Calculated properties

Task: estimate the r2SCAN+rVV10 result for a single Mo adatom on 3% biaxially tensile-strained Cu(100) (remark: this method missed its lab check on metal adatoms).
Answer: adsorption energy relative to the free atom (negative = bound) -2.707 eV

Q: What does RPBE give for a single Mo adatom on Ru(0001) with Au in a quarter of its top layer (remark: the same calculation in r2SCAN+rVV10 missed its lab check on metal adatoms; the added element's arrangement is assumed)?
A: The adsorption energy relative to the free atom (negative = bound) is -4.895 eV.